We ran r2SCAN+rVV10 shifted to the HSE06 gap on Rb3Y2NpTe6 (C2/m) and found that its RI (λ = 589 nm, ⊥ ab plane) is 2.44, its refractive index along the b axis at 589 nm is 2.67 and its RI at 589 nm (along a) is 2.81. When monoclinic PbHgBr$_4$ (No. 12) is calculated with r2SCAN+rVV10 shifted to the HSE06 gap, the principal refractive index at 589 nm (axis close to the bc-plane normal) is 2.27, the refractive index along the b axis at 589 nm is 2.32 and the refractive index at 589 nm at 6° to the c axis is 2.36. We ran r2SCAN+rVV10 shifted to the HSE06 gap on monoclinic Rb$_2$NpPu$_2$S$_6$ (No. 12) and found that its refractive index at 589 nm approximately along c* is 2.09, its refractive index along the b axis at 589 nm is 3.24 and its index of refraction at 589 nm along a principal axis tilted 3° from a is 3.29. When hexagonal Zr$_2$At$_3$Br$_3$ (No. 189) is calculated with r2SCAN+rVV10 shifted to the HSE06 gap, the index of refraction at 589 nm for light polarized perpendicular to the c-axis is 2.40 and the c-axis refractive index at 589 nm is 1.06. When monoclinic Cs$_2$K$_3$TlBr$_6$ (No. 12) is calculated with r2SCAN+rVV10 shifted to the HSE06 gap, the refractive index at 589 nm at 47° to the c axis is 1.74, the refractive index along the b axis at 589 nm is 1.74 and the index of refraction at 589 nm along a principal axis tilted 33° from a is 1.76. We ran r2SCAN shifted to the HSE06 gap on Ac2CuO4 (I4/mmm) and found that its index of refraction at 589 nm for light polarized perpendicular to the c-axis is 2.36 and its c-axis refractive index at 589 nm is 2.03. We ran r2SCAN+rVV10 shifted to the HSE06 gap on LiAuBr2 (R-3m) and found that its index of refraction at 589 nm for light polarized perpendicular to the c-axis is 1.95 and its c-axis refractive index at 589 nm is 2.29. When monoclinic C$_{10}$H$_8$O$_8$Zn (No. 15) is calculated with r2SCAN+rVV10 shifted to the HSE06 gap, the refractive index at 589 nm at 3° to the c axis is 1.81, the principal refractive index at 589 nm (axis close to the bc-plane normal) is 1.98 and the refractive index along the b axis at 589 nm is 2.34. When orthorhombic SiS2 (Ibam) is calculated with r2SCAN+rVV10 shifted to the HSE06 gap, the RI at 589 nm (along a) is 2.06, the refractive index along the b axis at 589 nm is 2.06 and the c-axis refractive index at 589 nm is 2.27. We ran r2SCAN shifted to the HSE06 gap on trigonal CdMnPoO$_6$ (No. 163) and found that its index of refraction at 589 nm for light polarized perpendicular to the c-axis is 2.62 and its c-axis refractive index at 589 nm is 2.31. We ran r2SCAN+rVV10 shifted to the HSE06 gap on monoclinic RbFeZrSe$_3$ (No. 11) and found that its refractive index at 589 nm at 28° to the c axis is 2.54, its index of refraction at 589 nm along a principal axis tilted 52° from a is 3.19 and its refractive index along the b axis at 589 nm is 3.53. We ran r2SCAN shifted to the HSE06 gap on TlY(CO3)2 (C2/c) and found that its refractive index at 589 nm at 20° to the c axis is 1.75, its refractive index along the b axis at 589 nm is 1.84 and its index of refraction at 589 nm along a principal axis tilted 41° from a is 1.88.